Q: What does rev-vdW-DF2 give for scission of AlFI* into AlI* and F* on γ-TiAl(110) terminated by Al (remark: this method puts whole depositions too far uphill)?
A: The reaction energy for separately adsorbed reactants and products is 0.34 eV.

Task: estimate the optB88-vdW//rev-vdW-DF2 result for the bond scission of adsorbed CH2NH that gives CH2* and NH* on the Si-terminated (10-12) surface of NbSi2 (remark: not checked against measurements; the surface itself rearranges).
Answer: reaction energy for separately adsorbed reactants and products -1.15 eV

Task: estimate the rev-vdW-DF2 result for the elementary step CCHCHCCHCHC* + * → CCHCHCCHCC* + H* on Rh(211) (remark: not checked against measurements).
Answer: reaction energy for separately adsorbed reactants and products 0.64 eV

Task: estimate the optB88-vdW//rev-vdW-DF2 result for the elementary step CH3CH* + * → CH3* + CH* on Mo(321) (remark: not checked against measurements).
Answer: reaction energy for separately adsorbed reactants and products -0.85 eV

Task: estimate the r2SCAN+rVV10//rev-vdW-DF2 result for the elementary step WO3* + * → WO2* + O* on W(110) (remark: this method puts whole depositions too far uphill).
Answer: reaction energy for separately adsorbed reactants and products -1.15 eV

Q: What does HSE06-D3(BJ)//r2SCAN+rVV10 give for the reaction O-H* + Ru(EtCp)(NC4H4) → O-Ru(NC4H4)* + EtCpH (Ru(EtCp)(NC4H4) = (ethylcyclopentadienyl)(pyrrolyl)ruthenium) on amorphous SiO2 with 4.1 OH per nm² (1.45 nm² cell) (remark: not checked against measurements; one patch of a glass that a learned potential made; the reference surface relaxed to a lower form; the slab has a lower form)?
A: The energy of the adsorbed products relative to the separated reactants is 0.28 eV, the reaction energy including product desorption, relative to the separated reactants is 2.27 eV, the E(separated products) − E(separated reactants), with the surface annealed is 1.75 eV and the gaseous product desorption energy is 1.99 eV.

Task: estimate the RPBE//rev-vdW-DF2 result for the surface reaction SiCl2I_ads → SiClI_ads + Cl_ads on NiSi(111), Ni/Si termination (remark: not checked against measurements; the surface itself rearranges; a bond is so stretched that an adsorbate may be little more than its pieces).
Answer: reaction energy for separately adsorbed reactants and products -0.61 eV

Q: What does RPBE//rev-vdW-DF2 give for CC(C)O(ads) → CCO(ads) + C(ads) on Ru(10-15) (remark: not checked against measurements)?
A: The reaction energy for separately adsorbed reactants and products is -0.72 eV.

Q: What does r2SCAN+rVV10//rev-vdW-DF2 give for the reaction Ir(CH2CHCHCH2)(Cp)* → Ir(cyclo[CCHCHCHCH])(CH2CHCHCH2)* + H* on Ir(111) (remark: this method puts whole depositions too far uphill)?
A: The reaction energy for separately adsorbed reactants and products is -3.57 eV.

Q: What does r2SCAN+rVV10//rev-vdW-DF2 give for the reaction SiFI3* → SiFI2* + I* on Ru/Si-terminated CsCl-type RuSi(110) (remark: not checked against measurements)?
A: The reaction energy for separately adsorbed reactants and products is -2.10 eV.

Task: estimate the r2SCAN+rVV10//rev-vdW-DF2 result for the reaction Al(C2H5)2I* → Al(C2H5)I* + C2H5* on Al/Sc-terminated Al3Sc(111) (remark: this method puts whole depositions too far uphill; an adsorbate has partly split).
Answer: reaction energy for separately adsorbed reactants and products 0.01 eV

Task: estimate the RPBE//rev-vdW-DF2 result for H loss from C2H2* to give CHC* and H* on the Al-terminated (001) facet of θ-CuAl2 already covered by 13.7 O adatoms per nm² (surface cell area 1.46 nm²) (remark: not checked against measurements; the surface itself rearranges; the layer rearranges into a lower form than its reference; an adsorbed state may be short-lived; the layer has a lower arrangement that the search missed; may include a further rebuilding of the surface).
Answer: reaction energy for separately adsorbed reactants and products -0.76 eV